DFT results

According to ωB97M-V/SMD//B3LYP-D4, the first intermediate in the aqueous cleavage of the Si-Si bond of SiF-Si at a corner of a ten-atom cage cut from silicon and capped with H, as on a (111) face (a cluster model of silicon) by water (helped by NH3) (3 further explicit waters, etchant at 1 mol/L, associative path; at this point: adduct) has a Wiberg bond index (WBI) for the Si-Si bond to the departing group of 0.91, a q_IAO(central Si) of 0.82 e, an IAO charge on the leaving Si of 0.14 e and a WBI(Si–O, new bond) of 0.68.
According to RPBE on rescaled r²SCAN geometries, a free-standing 1.31 nm thick (110) film of Ru2Al3 (space group I4/mmm) (6 atomic layers) (remark: not checked against measurements) has an energy per atom relative to the bulk crystal at 0 K of 0.248 eV atom⁻¹ and an excess energy normalized by the nominal surface area at 0 K of 1.87 J/m2.
At the RPBE//r²SCAN+rVV10 level, the reaction O-H* + ZnEt2 → O-ZnEt* + C2H6 (first ligand exchange) on GaN(0001), 3/4 OH- and 1/4 H₂O-terminated at the surface Ga atoms (1.05 nm² supercell) (remark: r2SCAN+rVV10 missed its lab check on barriers; a higher saddle may lie on the way; other bonds change too; the polar slab has an unscreened field; the saddle covers only a later part of the step) shows an activation energy from the start of the reaction path of 0.01 eV, a TS energy vs. separated reactants of -1.27 eV and a ΔE‡_overall, largest rise from any state to a subsequent one, desorption step included of 0.74 eV.
According to DFT-HSE06, interstitial N in zinc-blende GeSi (space group F-43m) (ordered model, charge +1) (remark: rough, as its electronic state depends on the k-points) has a smallest eigenvalue of the on-site force-constant matrix of N of 3.1 eV/Å², a middle eigenvalue of the on-site force-constant matrix of N of 23.6 eV/Å² and a largest eigenvalue of the on-site force-constant matrix of N of 31.4 eV/Å².
At the HSE06 on r²SCAN geometries level, an H on metal at an O vacancy holding two H (charge 0) in amorphous In-Ga-Zn oxide (In:Ga:Zn = 1:2:1) (remark: such values missed their lab check, which had only other elements; a learned potential made the glass; some sites include a lasting rearrangement of the glass) shows a magnitude of the ²H NQCC C_Q, 16-site average of 0.069 MHz, a smallest absolute ²H quadrupole coupling constant C_Q among 16 sites of 0.041 MHz, a highest absolute value of C_Q(²H) across 16 sites of 0.102 MHz, a site-to-site variation in the absolute ²H quadrupole coupling constant C_Q (1σ, 16 sites) of 0.018 MHz, a mean magnitude of the nuclear quadrupole coupling constant C_Q of ²H over the 6 sites bonded to 1 Ga and 1 Zn of 0.079 MHz and a mean magnitude of the nuclear quadrupole coupling constant C_Q of ²H over the 3 sites bonded to 1 In and 1 Ga of 0.062 MHz.
According to HISS, an O vacancy near the interface of orthorhombic HfO2(100) on amorphous Al2O3 (4.6 Å into the orthorhombic HfO2 from interface 2, at a site bonded to 3 Hf) (remark: one site in one model; the same calculation in HSE06 missed its lab check) has a Hubbard U of the defect level, U_eff, with q = +1 as the middle charge state of 0.55 eV, a Hubbard U of the defect level, U_eff, with q = 0 as the middle charge state of 1.49 eV and a Hubbard U of the defect level, U_eff, with q = -1 as the middle charge state of -0.35 eV.
According to LAK on r²SCAN geometries, an O atom (bonded to 1 In and 3 Zn at 1.86 to 2.09 Å) in amorphous In-Zn-O with In:Zn = 1:1 (pristine, quenched model 6) (remark: such values missed their lab check; a learned potential made the glass) has a C_Q (e²qQ/h) of ¹⁷O of 1.25 MHz.
At the DD-RSH-CAM level, Se on O's site in α-quartz GeO2 (space group P3121) shows a 300 K emission peak width (FWHM) for capture of a CBM electron by the +1 charge state of 0.66 eV.
According to DFT-r2SCAN, a Ga atom (bonded to 5 O; 3.79 Å from the defect) at interstitial H (charge +1; as a hydroxyl; nearest metals Ga at 2.3 Å, Ga at 2.4 Å, Ga at 2.7 Å, Ga at 2.7 Å and Ga at 3.0 Å) in amorphous Ga₂O₃ (a-Ga₂O₃) (remark: such values missed their lab check; a learned potential made the glass; the sign means little, as η is near 1) has a C_Q(⁷¹Ga) of -20.0 MHz and an EFG asymmetry parameter η of 0.95.
At the DFT-HSE06 level, niobium replacing magnesium (Nb_Mg) in ordered Mg₀.₅Zn₀.₅O (space group No. 26) (ordered compound, μ_i set to the pure elements) (remark: a hybrid suits this metal reservoir poorly; not checked against measurements) shows an E_form (E_F at midgap) of -0.25 eV, a most stable charge state with the Fermi level at midgap of 3 e, a defect formation energy of the +3 charge state for E_F at the valence band edge of -6.05 eV, a defect formation energy of the +2 charge state for E_F at the valence band edge of -3.57 eV and a defect formation energy of the +1 charge state for E_F at the valence band edge of -0.01 eV.
According to DFT-PBEsol, the Co2 cluster on a (101)-oriented α-cristobalite SiO₂ substrate with NH₂ at an areal density of 4.9 nm⁻² (lowest-energy isomer identified, without surface reaction) (remark: the same calculation in r2SCAN+rVV10 missed its lab check; rests on an intact structure that is metastable against reacting with the surface; the surface is metastable, as it has a lower form) has a −E_form per atom of the adsorbed cluster, relative to isolated adatoms (positive = stable) of 0.22 eV, an E_(N−1) + E_1 − E_N (adsorbed clusters and isolated adatom) of 0.44 eV, a formation energy per atom with respect to bulk metal of 3.29 eV and an average binding energy per atom of the supported cluster, free-atom reference (positive = bound) of 2.53 eV.
At the rev-vdW-DF2 level, Si-terminated NbSi₂(10-12) with subsurface interstitial N (N coverage 4.9 atoms/nm² (5 per cell), most weakly bound atom at its most stable subsurface site within 2.15 Å of the surface, the rest staying adsorbed) shows a maximum host-atom displacement induced by all N atoms in the cell of 1.37 Å and a host-lattice strain energy per cell due to all N atoms of 3.89 eV.